## Si₂Ge≡Ge• centre near the SiO2/relaxed Si0.5Ge0.5(001) interface, 0.9 Å into the Si0.5Ge0.5 from interface 1, total charge 0, reaction: Ge• + HF → Ge-F + H
HSE06 results
remark: one path at one site in one model; the released atom ends up bonded, not free; not checked against measurements
barrier for the forward reaction: 1.33 eV

## decomposition of adsorbed Zn(acac) to adsorbed Zn and adsorbed acac on the (111) surface of copper, acac: acetylacetonate
r2SCAN+rVV10//rev-vdW-DF2 results
remark: this method puts whole depositions too far uphill
reaction energy for separately adsorbed reactants and products: 0.79 eV

## rupture of the Ge–H bond in Ge(GeH3)3-H (a cluster representing germanium) on reaction with OH⁻ in aqueous medium, 3 additional explicit water molecules, 1 M etchant, direct pathway without adduct formation
r2SCAN-D4/SMD//B3LYP-D4 results
remark: this method missed its lab check; the change with temperature is unreliable; rough, as its top isn't a saddle; ωB97M-V's barriers for Ge and SiGe are far above those from measured etch rates
decadic logarithm of the Eyring–Polanyi rate per bond in s⁻¹ at 80 °C with etchant at 1 mol dm⁻³: -7.3

## amorphous indium gallium zinc oxide with an atomic ratio of In:Ga:Zn = 1:3:2, O atom (bonded to 2 Ga and 1 Zn; 3.65 Å from the defect) (the higher in shift of 2 such) at interstitial H (charge -1; as H on metal; nearest metals Ga at 1.6 Å, Ga at 2.4 Å, Zn at 2.4 Å, Ga at 2.8 Å and Zn at 2.9 Å)
r²SCAN results
remark: not checked against measurements; a learned potential made the glass; usually not the lowest form at this charge; includes a lasting rearrangement of the glass; without the cell's charged background, about 0.2 eV higher per unit of positive charge; with the core hole its sign may differ
O 1s XPS binding energy shift (initial-state approximation) referenced to the mean of all O sites in the defect-free film: -0.01 eV
initial-state oxygen 1s core-electron binding energy minus that of the same atom without the defect: 0.40 eV

## Mg3Ru2 in P4132, r2SCAN structure
r2SCAN + spin-orbit coupling + Boltzmann transport with a constant mean free path results
remark: the same calculation in r2SCAN missed its lab check; the mean Hall coefficient's sign depends on the scattering that is assumed
normal Hall coefficient at 295 K (low field, negative for n-type conduction): 2.64 ×10⁻¹⁰ m³/C

## low-density amorphous structure of InGaZnO4 at 5.24 grams per cubic centimetre, In atom (bonded to 5 O and 1 H; to 5 O without the defect; 2.26 Å from the defect) at an O vacancy holding two H (charge 0; as two H on metals; the missing O was bonded to 1 In, 1 Ga and 1 Zn; nearest metals Ga at 1.7 Å, Zn at 1.8 Å, In at 2.7 Å, Zn at 2.8 Å and In at 3.5 Å)
r²SCAN results
remark: such values missed their lab check, which had only other elements; a learned potential made the glass
quadrupole coupling constant C_Q of ¹¹⁵In: 221 MHz
electric-field-gradient (EFG) asymmetry η: 0.56

## (10-10) surface of AlN with one NH2 group bonded to each outermost aluminum and one hydrogen atom to each outermost nitrogen, band of the symmetric C-H stretch of CH3 bonded to N (5 modes per cell) at the reacting site after the step N-H* + Hf(NMe2)4 → N-Hf(NMe2)3* + HNMe2, supercell cross-section 0.9 nm²
r2SCAN+rVV10 results
remark: noisy force constants; the product may have lower forms
Cartesian IFC between the bonded atoms in the bond direction: 26.4 eV/Å²

## the reaction SiHF3* → SiF3* + H* on Si-terminated MnP-type RhSi(011) (axes b < a < c)
rev-vdW-DF2 results
remark: this method missed its lab check; the saddle is mainly another motion than the bond's breaking
E_TS − E_IS, with the adsorbed reactant as initial state: 0.03 eV
apparent activation barrier, referenced to the gas-phase reactant: -0.21 eV

## w-Al0.75Sc0.25N:B with B at 4.17% of cation sites, no applied stress, one quasirandom Al34Sc12B2N48 supercell, single-domain homogeneous reversal by way of the h-BN-type structure
r²SCAN results
remark: the same calculation in r2SCAN+rVV10 missed its lab check; real films switch at far lower fields
theoretical intrinsic coercivity from the steepest slope of the polarization-reversal path, forward: 17.8 MV/cm
intrinsic coercive field from the maximum slope of the switching path, backward: 17.6 MV/cm

## amorphous SiO2 with 2.1 OSiMe3 and 2.1 OH per nm², with adsorbed HfCl4, coverage 0.69 × 10¹⁴ cm⁻², molecular state
RPBE-D3//r2SCAN+rVV10 results
remark: not checked against measurements; distant slab atoms move, so it may depend on the cell's size; one small patch, and a learned potential made the glass; the surface is metastable, as it has a lower form
electronic adsorption energy ΔE_ads, exothermic negative: -0.97 eV

## wurtzite GaN with Sc on 41.7% of the cation sites, with the dopants filling whole columns along c, stress-free, Ga28Sc20N48 cell, uniform polarization reversal through the layered hexagonal structure
HSE06 on r2SCAN+rVV10 geometries results
computed band-gap energy (at the transition state): 2.76 eV

## clean (100) surface of TiN, reaction [C6H6N]* + MoOCl4 → Cl* + [C6H6N]MoOCl3 at a full inhibitor layer of aniline (bound by aniline → C6H6N* + ½ H2; 4.5 per nm²), surface cell area 1.78 nm², p = 10 Pa
transition-state theory on optB88-vdW//r2SCAN+rVV10 results
remark: not checked against measurements; other bonds change too; with estimated vibrations
Arrhenius activation energy for desorption of the gaseous product at 400 °C: 0.99 eV
base-10 logarithm of the product desorption rate constant in s⁻¹ at 400 °C: 12.6

## fifth transition state in the aqueous cleavage of the Si-N bond of Si(NHSiH3)2F-NHSiH3 (a cluster model of silicon nitride) by HF with HCl, 3 further explicit waters, etchant at 1 mol/L, its parts already together, associative path; at this point: 2 H transfers
B3LYP-D4/C-PCM results
d(Si–N) for the bond to the leaving group: 1.970 angstrom
magnitude of the imaginary frequency ν‡: 686 cm^-1

## monoclinic zirconia in P2_1/c, interstitial Al diffusion, path: the lowest for long-range travel within one plane, charge +3
r²SCAN results
remark: it may have changed its form; not checked against measurements
migration energy at -2% biaxial strain in the (001) plane: 2.357 eV

## OH- and NH-terminated β-Si3N4(0001) (6.0 OH/nm², 6.0 NH/nm²), reaction O-[C3H9Si]* + MoCl5 → O-MoCl4* + [C3H9Si]Cl at a full inhibitor layer of (dimethylamino)trimethylsilane (bound by SiMe3(NMe2) + H* → SiC3H9* + C2H7N; 2.0 per nm²), less one molecule per cell,, simulation cell cross-section 1.50 nm²
rev-vdW-DF2//r2SCAN+rVV10 results
remark: not checked against measurements; an unconfirmed saddle; the slab has a lower form
apparent activation energy relative to the separated reactants: 1.84 eV
ΔE‡ (from the adsorbed state): 2.99 eV

## AlMe2Cl adsorbed on hydroxylated α-Al2O3(1-102), with 4.1 terminal OH and 4.1 bridging OH per nm², coverage 0.82 per nm², intact
rev-vdW-DF2//r2SCAN+rVV10 results
remark: not checked against measurements
ΔE_ads relative to ½ [Al(CH3)2Cl]2(g): -1.44 eV

## the gas-phase reaction SiMe(NH2)3 → Si(NH2)3 + Me
ωB97M-V//PBE0-D3(BJ) results
bond dissociation enthalpy (BDE) at 298 K: 401.8 kJ/mol
Δ_rG (298 K, 1 bar): 352 kJ/mol
Δ_rG (500 K, 1 bar): 318 kJ/mol
Δ_rG (700 K, 1 bar): 285 kJ/mol

## Sr-substituted polar orthorhombic ZrO2 with Sr on 3.12% of cation sites and 1.56% of the O sites vacant to compensate it, (111) layer, 0% biaxial strain, one quasi-random Zr31SrO63 structure, lowest polarization-inversion path found with no constraint on the path, 32 formula units
r²SCAN results
remark: not checked against measurements
switching barrier E_b: 30.6 meV per formula unit

## a-Ga-Zn-O (cation ratio Ga:Zn = 1:5), Zn atom (bonded to 5 O; to 4 O without the defect; 3.83 Å from the defect) at an O vacancy holding one H (charge -1; as H on metal; the missing O was bonded to 4 Zn; nearest metals Zn at 1.8 Å, Zn at 1.8 Å, Zn at 2.2 Å, Zn at 2.7 Å and Zn at 3.3 Å)
LAK on r2SCAN geometries results
remark: such values missed their lab check; a learned potential made the glass; metals trap two of the electrons, and in HSE06 such forms are almost never as stable as charge +1
⁶⁷Zn quadrupolar coupling constant C_Q: 21.7 MHz

## O vacancy near the interface of SiO2 on a Si0.75Ge0.25(110) layer strained to the Si lattice, site in the amorphous SiO2 film, 4.7 Å off interface 2, CN = 2 (Si)
HSE06 results
remark: one site in one model; one charge is only metastable; this method missed its lab check
defect level (+1/0) above E_V of a-SiO2: 1.03 eV
E_c − E(+1/0), amorphous SiO2: 6.44 eV

## reaction SiH2(OSiH3)(g) → SiH(OSiH3)(g) + H(g)
CCSD(T)//ωB97X-D3(BJ) results
remark: not checked against measurements
0 K bond dissociation energy: 2.41 eV

## hydroxylated m-HfO2(-111) with 2.3 terminal and 2.3 bridging OH groups per nm², band of the O-H stretch of hydrogen-bonded OH bonded to two Hf (one mode per cell) at the reacting site before the step O-H* + O-HfCl3* → (O)2HfCl2* + HCl (earlier: HfCl4 binds at O-H and loses Cl as HCl), supercell cross-section 1.3 nm²
PBEsol results
remark: such values missed their lab check in r2SCAN+rVV10
harmonic wavenumber: 2561 cm^-1

## threefold-coordinated Ge atom with one dangling bond and three O neighbours, near the interface between GeO2 and Ge(001), 3.7 Å into the amorphous GeO2 from interface 2, total charge 0, reaction: Ge-H + H2O → Ge-OH + H2
HSE06 + transition-state theory with a kT/h prefactor results
remark: one path at one site in one model; not checked against measurements
lg(k_f/s⁻¹), ZPE-corrected, at 125 °C: -15.1
lg(k_f/s⁻¹), ZPE-corrected, at 400 °C: -3.4

## aluminum antimonide in F-43m, Sb-site S at the (111) ISF, q = +1, with respect to the same defect in the bulk on the polar fault's low-energy side
HSE06 on r2SCAN geometries (VASP) results
remark: not checked against measurements; uncertain by about 0.005 eV from the potential step across the fault
site energy E_site in hexagonal (ABA) stacking at a distance of 0.5 Å from the central plane of the fault in the anion-face direction: 0.004 eV
relative energy of the site with local hexagonal stacking 3.1 Å from the fault midplane on the cation-face side: 0.003 eV